First-principles data

| Formula | Space group | Case | Theory | Remark | Result |
|---|---|---|---|---|---|
| Hf2Zn3Al3 | Pmmm, no. 47 | gallium at the zinc position (next to 4 Al, 4 Hf and 4 Zn), substituted fraction x = 1/12 | PBEsol | - | substitution energy E_sub -0.3 eV |
| RuPtNi3Al5 | P4mm | Zn substituting for Al (site 2 of 5), 1 in 20 | TM | doubtful: it includes the strain energy of another functional's geometry | substitution energy E_sub 0.7 eV |
| Zr3TaC2N2 | R-3m, no. 166 | neutral vacancy on the nitrogen sublattice, 32-atom supercell, elemental reference states | SevenNet-0 (machine-learned potential) | - | E_form 3.1 eV |
| Nb3V2C2N3 | P3m1 | neutral V-on-Nb antisite (site 3 of 3), 40-atom cell | SCAN+rVV10 | - | density of states N(E) averaged over approximately EF ± 0.4 eV 0.526 states/eV per atom |
| Ag3Cu3Al | R3m, no. 160 | indium at the silver position (site 3 of 3), substituted fraction x = 1/12 | r2SCAN+SOC | - | density of states N(E) averaged over approximately EF ± 0.4 eV 0.276 states/eV per atom |
| Hf4ZrC5 | I4/m | (001) surface, 9.2 Å film | r2SCAN | - | density of states N(E) averaged over approximately EF ± 0.2 eV 0.137 states/eV per atom |
| In2Al2AsSb3 | P1, no. 1 | - | RS-DDH | - | calculated largest energy gap near the Fermi level 0.629 eV; calculated highest occupied to lowest unoccupied eigenvalue gap 0.629 eV |
| TiV2Mo | F-43m, no. 216 | - | PBEsol | - | average volume per atom 14 Å3/atom |